Simulation summary

A 2D slab of α-HfNBr (number of layers: 2) was studied in optB88-vdW, where its energy of cleavage equals 0.33 J m-2. Within GGA-PBE, SnCs$_2$I$_6$(111) (space group No. 225) (d$_{slab}$ = 13.9 Å) is found to have an E$_{vac}$ − E$_{CBM}$ of 5.23 eV. SnPbSi4Ge6 (space group Cm) was studied in DFT-LDA (remark: doubtful: it includes the strain energy of another functional's geometry), where its ΔE$_{mix}$ vs. Imm2 SnSi$_2$Ge$_3$ and Imm2 PbSi$_2$Ge$_3$ equals 1.094 meV atom⁻¹. A neutral In-on-As antisite (next to 2 Al, 1 Ga and 1 In) in In2AlGaAs3Sb (space group Pm) (32-atom cell, from the pure elements) was studied in PET-MAD-S 1.6+D3(BJ) (machine-learned potential), where its E$_f$ equals 2.69 eV. Within PBE+D3(BJ), MoW$_3$Se$_4$Te$_4$ (space group No. 25) is found to have a theoretical largest spacing between adjacent energy levels near the Fermi level of 0.679 eV and a theoretical electronic gap between occupied and empty levels of 0.679 eV. Neutral antisite Mn on the Mg sublattice (MnMg) (site 3 of 3) in MnMgTe$_2$ (space group No. 156) (36-atom simulation cell) was studied in PW91+U, where its total magnetic moment per cell equals 50 μB and its max. atomic spin moment m$_s$ equals 4.588 μB. In$_3$ScC$_3$(11$\bar{2}$0) (space group No. 187) (d$_{slab}$ = 5.7 Å) was studied in GGA-PBEsol, where its theoretical electronic band gap equals 0.00 eV. Within GGA-PBE, substitutional W on the Ti site (WTi) (site 1 of 2) in Nb$_2$TiTaC$_2$ (space group No. 156) (W doping level: 25%) is found to have a cell length a of 3.112 Å, a length of lattice vector c of 19.75 Å, a ⟨d⟩ from the doped site to its 3 NNs of 2.137 Å and an atomic volume change ΔΩ/Ω$_0$ of -0.276 %. Within LAK, AlGaIn3P5(11-20) (space group R3m) (8.1 Å thick layer) (remark: doubtful: it includes the strain energy of another functional's geometry) is found to have a surface energy σ of 0.75 J m-2. Within GGA-PBE, TiZr$_2$HfN$_2$(010) (space group No. 38) (d$_{slab}$ = 3.8 Å) is found to have a surface energy σ of 2.14 J m-2. Cobalt on the sodium site (5-fold site) in NaBiTeSe (space group #156) (substitution level 1/8) was studied in HSE (remark: doubtful: the step to a band edge, which was taken from another method's bands, may not hold here), where its theoretical largest spacing between adjacent energy levels near the Fermi level equals 1.399 eV and its theoretical electronic gap between occupied and empty levels equals 0.366 eV. Within PBEsol+D3, the neutral Zn vacancy (VZn) (site 5 of 5) in ordered ZnS$_{0.2}$Se$_{0.8}$ (space group No. 8) (30 atoms per supercell, pure elements as reference) is found to have an E$_f$ of 2.87 eV. Substitutional S on the Te site (STe) (site 2 of 3) in tsumoite (BiTe) (1 out of 18) was studied in PBE+D3(BJ) (remark: doubtful), where its substitution energy E$_{sub}$ equals -0.14 eV. The neutral In vacancy (VIn) in B1 InN (supercell of 32 atoms, under nitrogen-rich conditions) was studied in GGA-PBEsol, where its E$_f$ equals 4.23 eV. The (11-20) surface of Cd2STe (space group P3m1) (8.6 Å film) was studied in PBE+D3(BJ) (remark: doubtful: it includes the strain energy of another functional's geometry), where its surface energy σ equals 0.33 J m-2. Within GGA-PBEsol, a 2D slab of AlInSTe$_2$ is found to have a density of states N(E) averaged over approximately E$_F$ ± 0.4 eV of 0.308 states/eV per atom.